Simulation summary

Crystal & Symmetry & System & Method & Remark & Result \\
\hline
cubic indium oxide & - & fluorine substitutional on oxygen neighboring an indium vacancy, charge -1, spin 1/2, on the In site with 6 O at a mean 2.19 Å, about C1 symmetry, nucleus: F with 3 In at 2.21 to 2.31 Å, part of the defect, 4.61 Å from the atom with the most spin & HSE06 & this charge is never the stable one; in a test radical the isotropic part was over 25% off the all-electron value & ¹⁹F isotropic hfc constant -0.35 MHz; ¹⁹F dipolar hyperfine coupling T (A∥ = A_iso + 2T) 0.71 MHz \\
organosilicate glass (SiCOH) with one methyl group to each Si (modelled as Si22C22O33H66) & - & reaction Si-CH3 + NH3 → Si-NH2 + CH4 of one molecule with one Si-CH3 bond, at one 1.84 Å bond picked for a low transition state, with the attacked Si bonded to 3 O and 1 C, and the leaving C to 3 H and 1 Si at angles of 111°, 111° and 112° to the bond & PBE0-D3(BJ) on r2SCAN+rVV10 geometries & not checked against measurements; the glass is a bond-switching model & energy of the pre-reaction complex relative to the gas-phase molecule and the bare glass -0.27 eV \\
Cu & Fm-3m & under a constant hydrostatic tension of 2 GPa, in shear on (111) along [11-2], other stresses relaxed, stress and strain counted from the hydrostatic state & RPBE & - & true (Cauchy) shear stress when sheared by 15.8% 1.85 GPa; true (Cauchy) shear stress when sheared by 17.5% 1.78 GPa; true (Cauchy) shear stress when sheared by 21% 1.51 GPa \\
α-cristobalite SiO2(101) with 4.9 single silanols per nm² & - & Cl atom (in Cl3HMoO; bonded to Mo; one of 3 alike) of the adsorbed product of the step O-MoCl4* + H2O → O-MoCl3(OH)* + HCl (earlier: MoCl5 binds at O-H and loses Cl as HCl), coverage 0.61 per nm² & r2SCAN ΔSCF on r2SCAN+rVV10 geometries & its lab check passed, but had no case like this; the product may have lower forms & BE(Cl 2p3/2) relative to E_vac of the surface prior to adsorption (single-line experimental calibration) 204.63 eV \\
SiMe3(OH) adsorbed on Ir(111), with a quarter layer of O in fcc hollows (2×2) & - & coverage 0.98 per nm², intact & r2SCAN+rVV10 & not checked against measurements & electronic adsorption energy ΔE_ads, exothermic negative -1.23 eV \\
non-crystalline In-Ga oxide of metal composition In:Ga = 1:2 & - & Ga atom (bonded to 5 O at 1.80 to 2.34 Å), non-defective cell, melt-quench realization 2 & r2SCAN & such values missed their lab check; a learned potential made the glass; the sign means little, as η is near 1 & ⁷¹Ga C_Q -23.8 MHz; ηQ 0.99 \\
Ta & Im-3m & Mg on Ta's site & LAK + defect scattering theory & - & dρ_0/dc (c → 0) 6.25 μΩ cm per at.% \\
amorphous-phase InGaZnO4 with a clean, unfunctionalized surface & - & etch step CF3I(g) → CF3 (on 1 O) + I (on 2 Zn) (CF3I breaking its C-I bond), 1.16 nm² slab model & r2SCAN+rVV10 & one patch of a glass that a learned potential made; so low a frequency is only rough & TS imaginary frequency (lower bound) 195 1/cm \\
amorphous phase of In-Ga-Zn-O with 1:2:1 cation stoichiometry & - & O atom (neighbours Zn at 1.91 Å (which has 4 O), Ga at 1.94 Å (4 O), Zn at 2.14 Å (5 O), In at 2.15 Å (6 O); 3.27 Å from the defect) at an O vacancy holding two H (charge +1; as H2; the missing O was bonded to 1 In, 1 Ga and 1 Zn; nearest metals Ga at 2.0 Å, Zn at 2.0 Å, In at 2.9 Å, Ga at 3.1 Å and Ga at 3.2 Å) & r2SCAN & not checked against measurements; a learned potential made the glass; this form is never the stable one in HSE06 & isotropic component of the ¹⁷O hyperfine tensor -28.0 MHz; smallest-magnitude principal value of the ¹⁷O hyperfine tensor -20.0 MHz; intermediate-magnitude ¹⁷O A-tensor principal component -20.1 MHz; largest-magnitude principal component of the oxygen-17 hyperfine interaction -44.0 MHz \\
pristine monoclinic HfO2(-111) & - & etch step CCl4(g) → CCl3 (near the surface, with no covalent bond to it) + Cl (on 1 Hf), where the CCl3 is held as a cation (CCl4 breaking its C-Cl bond), A = 1.31 nm² per surface cell & r2SCAN+rVV10 & the saddle may be that of another motion & QTAIM charge of the reacting Hf atom in the transition state 2.68 e; QTAIM charge of the reacting O atom in the transition state -1.36 e; QTAIM charge of the reacting C atom in the transition state 0.47 e; QTAIM charge of the reacting Cl atom in the transition state -0.71 e \\
aqueous conversion of [Hg(C6H5N3)(OH)(H2O)2]⁺ (distorted seesaw, singlet, ligand bound by 1 ring N, protonated at ring N) to [Hg(C6H5N3)(OH)(H2O)]⁺ (T-shaped, singlet, ligand bound by 1 ring N, protonated at ring N) & - & balanced by liquid water; ligand, in any protonation state: benzotriazole & LC-ωPBE-D3(BJ)/SMD//B3LYP-D4 with no outer waters & not checked against measurements & standard Gibbs energy change at 25 °C -6.8 kJ mol⁻¹ \\
polar orthorhombic (Pca21) Hf0.5Zr0.5O2 with Yb on 6.25% of the cation sites and compensating vacancies on 1.56% of the O sites & - & stress-free, one quasi-random Hf15Zr15Yb2O63 cell, uniform polarization reversal with oxygen crossing the cation planes, through Pbcm & r2SCAN+rVV10 & 4f levels left out & cell volume per cation at the saddle point 33.01 Å3; calculated electronic band gap (at the transition state) 3.73 eV \\
CHOH adsorbed on the Al/Ir-terminated IrAl(110) surface & - & - & RPBE//rev-vdW-DF2 & the same calculation in rev-vdW-DF2 missed its lab check & formation energy taking CH4(g), H2O(g) and H2(g) as reference states 1.62 eV \\
amorphous phase of In-Ga-Zn-O with 4:2:3 cation stoichiometry & - & O atom (bonded to 2 Ga and 1 Zn; 3.70 Å from the defect) at interstitial H (charge -1; as a hydroxyl; nearest metals Zn at 2.3 Å, Ga at 2.5 Å, Zn at 2.6 Å, In at 2.8 Å and Zn at 2.9 Å) & r2SCAN & such values missed their lab check; a learned potential made the glass; it may ionize in a larger cell; metals trap two of the electrons, and in HSE06 such forms are almost never as stable as charge +1; includes a lasting rearrangement of the glass & ¹⁷O QCC (C_Q) 4.99 MHz; ηQ 0.85 \\
stack of MoSe2, WSe2 and WSe2 (bottom to top) in AbA BaB CbC stacking & - & anion positions in capital letters, lowest plane first, strained to remove the lattice mismatch & HSE06 on r2SCAN+rVV10 geometries & not checked against measurements & VBM at Γ relative to the vacuum level above -5.290 eV; layer-projected weight of the valence band maximum (VBM) on layer 1 from the bottom 14 %; layer-projected weight of the valence band maximum (VBM) on layer 2 from the bottom 62 %; layer-projected weight of the valence band maximum (VBM) on layer 3 from the bottom 23 %; conduction band minimum at K relative to the top vacuum level -3.736 eV; wavefunction weight on layer 1 from the bottom at the conduction band edge Ec 100 % \\
wurtzite zinc oxide & P63mc & magnesium substitutional on zinc neighboring a silicon substitutional on zinc, defect charge of +2 & r2SCAN & - & Bader charge on a single O atom at 3.4 Å from the defect centre -1.36 e; mean Bader charge on 2 Zn atoms at 4.3 Å from the defect centre 1.28 e; mean Bader charge on 2 Zn atoms at 4.6 Å from the defect centre 1.28 e \\
column-ordered Sc-substituted GaN (41.7% of cations, whole columns along c) in the layered hexagonal structure with the buckling fixed at zero & - & no external stress, supercell composition Ga28Sc20N48 & r2SCAN+rVV10 & - & a 3.485 angstrom; lattice constant c 4.520 angstrom \\
an adlayer of atomic F on Si-terminated ZrSi2(021) (axes c < a < b) & - & 0.92 nm² cell & rev-vdW-DF2 & not checked against measurements; the surface itself rearranges & mean energy of formation per adsorbate from F2(g) at 6.6 per nm² -4.12 eV; mean energy of formation per adsorbate from F2(g) at 10.9 per nm² -4.06 eV; mean energy of formation per adsorbate from F2(g) at 13.1 per nm² -4.03 eV \\
O-covered TiN(100) at a coverage of 2.8 O atoms/nm², starting from the clean surface & - & A = 0.71 nm² per surface cell & RPBE//r2SCAN+rVV10 & a rebuilt layer, which a real surface needn't reach & WF 5.28 eV; Δφ vs. the unmodified surface 2.65 eV \\
AlN(10-10) surface with each top-layer Al capped by one NH2 and each top-layer N by one H & - & band of the bend of NH bonded to three Al (the higher in wavenumber of 2 such; one mode per cell) at the reacting site before the step N-H* + Hf(NEtMe)4 → N-Hf(NEtMe)3* + HNEtMe, A_cell = 0.9 nm² & rev-vdW-DF2 & - & band position (harmonic approximation) 990 1/cm \\
amorphous Ta2O5 with 4.7 OH per nm² & - & reaction C3H9OSi* + H* → C3H10OSi at a full inhibitor layer of (dimethylamino)trimethylsilane (bound by SiMe3(NMe2) + H* → SiC3H9* + C2H7N; 3.9 per nm²), 1.27 nm² cell & r2SCAN+rVV10 & this method missed its lab check on layers' densities and losses; one patch of a glass that a learned potential made; the slab has a lower form & activation barrier 1.22 eV; reaction energy before product desorption 0.63 eV; ΔE_rxn to the separated products 1.61 eV; ΔE_des (gaseous product) 0.98 eV \\
Pca21-phase HfO2 with aluminum on 6.25% of its cation sites, 1.56% of its O sites vacant to compensate and a further 3.12% vacant without compensation & - & no applied stress, one SQS realization with cell contents Hf30Al2O61 & HSE06 & not checked against measurements & calculated electronic band gap (counting any defect levels) 1.89 eV \\
dissociative attachment process e + AsH2Br → H⁻ + AsHBr in the gas phase & - & - & CCSD(T)//ωB97X-D3(BJ) & not checked against measurements & 0 K thermochemical threshold energy 2.21 eV \\
amorphous In-Ga-Zn oxide (In:Ga:Zn = 1:3:6) & - & nearest metal to an H on metal at interstitial H (charge -1) & LAK on r2SCAN geometries & such values missed their lab check; a learned potential made the glass; some sites include a lasting rearrangement of the glass; most sites probably have a lower form & magnitude of the ⁶⁷Zn quadrupole coupling constant C_Q, averaged over 9 sites where the metal is Zn 17.5 MHz; smallest absolute ⁶⁷Zn quadrupole coupling constant C_Q among 9 sites occupied by Zn 10.8 MHz; largest absolute ⁶⁷Zn NQCC (C_Q) of 9 sites with Zn in that position 28.4 MHz; spread (1 s.d.) in the absolute value of the nuclear quadrupole coupling constant C_Q of ⁶⁷Zn among 9 sites where the atom is zinc 5.4 MHz; absolute ⁷¹Ga C_Q (mean of 7 sites where that metal is Ga) 19.9 MHz; ⁷¹Ga QCC magnitude (C_Q), min. of 7 sites where the metal is Ga 13.5 MHz \\
hydrogen interstitial defect in amorphous In-Ga-Zn oxide of metal composition In:Ga:Zn = 4:1:1 & - & mean of the samples & r2SCAN & a learned potential made the glass; not checked against measurements; the RPA puts such levels lower in energy; some of its traps are shallow in r2SCAN, and may ionise in a larger cell & CTL (+1/-1) depth from the CBM, most stable site at each charge -0.97 eV \\
Al substituting for Zr paired with an O vacancy at the 180° domain wall on (100) in polar orthorhombic (Pca2₁) ZrO2 & - & tetragonal mode preserved across the wall, polar layers in registry, charge state +1, defect pair at (0, 0, 0) and (0.25, -0.25, 0.25) in the nonpolar parent cell, 3-fold coordinated O site, one pair per 51 Å² of wall, wall motion with O remaining inside its cation tetrahedron & HSE06 on r2SCAN+rVV10 geometries & not checked against measurements; depends on the cell's width & DW migration barrier, defect-free, same wall area 0.210 eV \\
vacuum-separated Hf0.5Zr0.5O2 (111) slab containing 5 cation planes and constructed from the non-centrosymmetric orthorhombic structure (space group Pca2_1) & - & polar axis c, Hf and Zr in alternate planes, at -3% biaxial strain, with 1 × (OH⁻ added on the positive face and H⁺ added on the negative face) per 43 Å² cell & r2SCAN+rVV10 & not checked against measurements & mean cation–O bond length for 2-coordinate O on the positively polarized surface 2.04 angstrom; mean net Bader charge of O coordinated to 2 metal atoms at the positive polar face -1.30 e; mean cation–O bond length for 3-coordinate O on the positively polarized surface 2.14 angstrom; mean net Bader charge of O coordinated to 3 metal atoms at the positive polar face -1.32 e; mean cation–O bond length for 4-coordinate O on the positively polarized surface 2.16 angstrom; mean net Bader charge of O coordinated to 4 metal atoms at the positive polar face -1.34 e \\
bare cubic TaN(100), distorted & - & reaction MoO2Cl2 → MoOCl2* + O*, slab cell with a surface area of 1.54 nm² & optB88-vdW//r2SCAN+rVV10 & not checked against measurements; a structure isn't fully relaxed; its electronic state is in doubt; other bonds change too; the ideal slab's distortion is peculiar to this cell; the product is barely a minimum & ΔEr for forming the adsorbed products from the non-interacting reactants -4.85 eV \\
ZrO2 in the tetragonal P42/nmc structure with Sc replacing 6.25% of the cations, charge-balanced by vacancies on 1.56% of the O sites & - & -1% biaxial strain relative to the polar phase's (111) plane, lowest-energy orientation for this phase, one Zr30Sc2O63 SQS cell & r2SCAN & not checked against measurements & calculated electronic band gap (counting any defect levels) 4.47 eV \\
pristine Ru(0001) & - & bis(2,4-dimethylpentadienyl)ruthenium adsorbed on a full inhibitor layer of bis(dimethylamino)dimethylsilane (bound by SiMe2(NMe2)2 → SiC6H17N2* + ½ H2; 1.9 per nm²), 1.57 nm² supercell, gas pressure 10 Pa & transition-state theory on rev-vdW-DF2//r2SCAN+rVV10 & not checked against measurements; with estimated vibrations & log10(θ) at adsorption-desorption equilibrium for the intact molecule, 250 °C, reactions ignored -9.6 \\
vacuum-separated ZrO2 (100) slab containing 6 cation planes and constructed from the antipolar orthorhombic structure (space group Pbca) & - & Miller indices referred to a 10.1 × 5.3 × 5.1 Å cell, clean surface & HSE06 on r2SCAN+rVV10 geometries & not checked against measurements & γ_surf (mean of both faces) 1.75 J m-2; relative energy ΔE referenced to monoclinic P21/c bulk 542.8 meV per cation; energy of the parent bulk crystal relative to the bulk monoclinic (P21/c) phase 55.1 meV per cation; magnitude of the vacuum-level offset between the two faces 0.00 eV \\
the reaction Al(Me-amd)Cl* → AlCl* + Me-amd* on Al/Ni-terminated NiAl(110) & - & Me-amd: N,N'-dimethylacetamidinate & harmonic transition-state theory on rev-vdW-DF2 & this method missed its lab check on barriers; no saddle was found on the path & log10(k1/s⁻¹), forward step, T = 200 °C 6.6; log10(k1/s⁻¹), forward step, T = 300 °C 7.6; log10(k1/s⁻¹), forward step, T = 400 °C 8.4; log10 of the site-normalized backward rate constant in s⁻¹ at unit coverages, 300 °C 12.5 \\